DFT results

Calculations on Ti4Ni2Al5 [P2/m] with r2SCAN meta-GGA yield a mean atoms-in-molecules (AIM) charge on Ti of 1.17 e, a mean atoms-in-molecules (AIM) charge on Ni of -1.80 e and a mean atoms-in-molecules (AIM) charge on Al of -0.22 e. Calculations on monoclinic CaZr4O9 [C2/m] with r2SCAN meta-GGA yield a mean atoms-in-molecules (AIM) charge on Ca of 1.55 e, a mean atoms-in-molecules (AIM) charge on Zr of 2.67 e and a mean atoms-in-molecules (AIM) charge on O of -1.36 e. Calculations on monoclinic Ti2V4Au3C3 [C2/c] with r2SCAN meta-GGA yield a mean atoms-in-molecules (AIM) charge on Ti of 1.60 e, a mean atoms-in-molecules (AIM) charge on V of 1.33 e, a mean atoms-in-molecules (AIM) charge on Au of -0.95 e and a mean atoms-in-molecules (AIM) charge on C of -1.89 e. Calculations on monoclinic Mg12Zn2In5 [C2/m] with r2SCAN meta-GGA yield a mean atoms-in-molecules (AIM) charge on Mg of 1.27 e, a mean atoms-in-molecules (AIM) charge on Zn of -2.55 e and a mean atoms-in-molecules (AIM) charge on In of -2.02 e. Calculations on K3Y2AcSe6 [C2/m] with r²SCAN+rVV10 yield a mean atoms-in-molecules (AIM) charge on K of 0.80 e, a mean atoms-in-molecules (AIM) charge on Y of 1.98 e, a mean atoms-in-molecules (AIM) charge on Ac of 1.99 e and a mean atoms-in-molecules (AIM) charge on Se of -1.39 e. With r²SCAN+U+rVV10, we obtain for monoclinic Tl2Mn3Br8 [C2/m] a mean atoms-in-molecules (AIM) charge on Tl of 0.71 e, a mean atoms-in-molecules (AIM) charge on Mn of 1.36 e and a mean atoms-in-molecules (AIM) charge on Br of -0.69 e. Calculations on Z phase (CrNbN) with r2SCAN meta-GGA yield a mean atoms-in-molecules (AIM) charge on Cr of 0.14 e, a mean atoms-in-molecules (AIM) charge on Nb of 1.58 e and a mean atoms-in-molecules (AIM) charge on N of -1.73 e. With r2SCAN meta-GGA, we obtain for orthorhombic La4CuN [Pmmn] a mean atoms-in-molecules (AIM) charge on La of 0.87 e, a mean atoms-in-molecules (AIM) charge on Cu of -1.70 e and a mean atoms-in-molecules (AIM) charge on N of -1.79 e. With r2SCAN meta-GGA, we obtain for orthorhombic Dy5Ni2In4 [Pbam] a mean atoms-in-molecules (AIM) charge on Dy of 1.34 e, a mean atoms-in-molecules (AIM) charge on Ni of -1.30 e and a mean atoms-in-molecules (AIM) charge on In of -1.03 e. With r2SCAN meta-GGA, we obtain for tetragonal Ca4Co3In16 [P4/mmm] a mean atoms-in-molecules (AIM) charge on Ca of 1.30 e, a mean atoms-in-molecules (AIM) charge on Co of -0.48 e and a mean atoms-in-molecules (AIM) charge on In of -0.24 e. With r2SCAN meta-GGA, we obtain for tetragonal Ru2NiSi [P4/mmm] a mean atoms-in-molecules (AIM) charge on Ru of -0.43 e, a mean atoms-in-molecules (AIM) charge on Ni of 0.13 e and a mean atoms-in-molecules (AIM) charge on Si of 0.73 e. With r2SCAN meta-GGA, we obtain for kagome FeSn [P6/mmm] a mean atoms-in-molecules (AIM) charge on Fe of 0.02 e and a mean atoms-in-molecules (AIM) charge on Sn of -0.02 e. Calculations on WNi6Sb [Pmm2] with r2SCAN meta-GGA yield a mean atoms-in-molecules (AIM) charge on W of 0.79 e, a mean atoms-in-molecules (AIM) charge on Ni of -0.19 e and a mean atoms-in-molecules (AIM) charge on Sb of 0.38 e. With r2SCAN meta-GGA, we obtain for NaMg3Si4O11F [C2] a mean atoms-in-molecules (AIM) charge on Na of 0.90 e, a mean atoms-in-molecules (AIM) charge on Mg of 1.77 e, a mean atoms-in-molecules (AIM) charge on Si of 3.33 e, a mean atoms-in-molecules (AIM) charge on O of -1.69 e and a mean atoms-in-molecules (AIM) charge on F of -0.91 e. With r2SCAN meta-GGA, we obtain for tetragonal Ni3Pt [P4/mmm] a mean atoms-in-molecules (AIM) charge on Ni of 0.13 e and a mean atoms-in-molecules (AIM) charge on Pt of -0.40 e. With r²SCAN+rVV10, we obtain for C18H26N2O10P2 [P-1] a mean atoms-in-molecules (AIM) charge on C of 0.22 e, a mean atoms-in-molecules (AIM) charge on H of 0.22 e, a mean atoms-in-molecules (AIM) charge on P of 3.65 e, a mean atoms-in-molecules (AIM) charge on O of -1.41 e and a mean atoms-in-molecules (AIM) charge on N of -1.38 e.